[RPBE ΔSCF on r2SCAN+rVV10 geometries] TiN(111) with a complete O monolayer at the would-be N positions and 1/3 ML of H bound to O, surface Ti atom (bonded to 3 O, and to 2 O of the adsorbate; 0.9 Å above the adsorbate-free surface's top heavy atom) beside reacted H2O2 (split into 2 × OH (on Ti)), surface coverage 1.08 nm⁻² (remark: its lab check passed, but had no case like this; an idealized termination; its calibration, in a metal, may not carry over; other products may be lower): titanium 2p3/2 electron binding energy below the Fermi level after calibration against a single experimental peak = 456.10 eV
[r2SCAN ΔSCF on r2SCAN+rVV10 geometries] bare C54-phase TiSi2(001), surface Ti atom (bonded to 8 Si, and to I of the adsorbate; 0.1 Å above the adsorbate-free surface's top heavy atom; one of 2 alike) beside reacted SiH2I2 (split into SiH2 (on Si and Ti) and 2 × I (on Ti)), surface coverage 0.64 nm⁻² (remark: its lab check passed, but had no case like this; the thin slab distorts; the surface is metastable, as it has a lower form; its calibration, in a metal, may not carry over; other products may be lower): titanium 2p3/2 electron binding energy below the Fermi level after calibration against a single experimental peak = 454.07 eV
[PBEsol ΔSCF on r2SCAN geometries] monoclinic HfO2(010) between TiN(001) electrodes, Ti atom (bonded to 1 H at 1.92 Å and 5 N at 2.01 to 2.14 Å; bonded to the added H; in the electrode's outer plane) at H on O's site (1.8 Å into the monoclinic HfO2(010) from the electrode's outer plane) in a stack (remark: atoms' shifts narrowly missed their lab check; one small model of the interface; the stack has a lower, rebuilt form): Ti 2p3/2 CEBE (zero at EF, scale calibrated to one measured line) = 455.30 eV, Ti 2p BE shift vs. the mean BE inside the defect-free electrode = -0.22 eV, initial-state contribution to the Ti 2p core-level shift relative to the mean line position inside the electrode without the defect = -0.30 eV, ΔEB(Ti 2p), final-state component, with zero at the mean line inside the electrode of the defect-free stack = 0.08 eV
[PBEsol ΔSCF on r2SCAN+rVV10 geometries] bare anatase TiO2(101), surface Ti atom (bonded to 5 O, and to Cl of the adsorbate; 0.7 Å below the adsorbate-free surface's top heavy atom; one of 3 alike) beside the adsorbed product of the step HfCl4 → HfCl3* + Cl*, coverage 0.86 per nm² (remark: its lab check passed, but had no case like this; its calibration, in a metal, may not carry over; the product may have lower forms; less sure, as electrons probably drifted into a level that the hole pulls down; less sure for a transition metal in a compound): Ti 2p3/2 core-level binding energy (CLBE, from the surface's pre-adsorption vacuum level, aligned to one measured peak) = 463.02 eV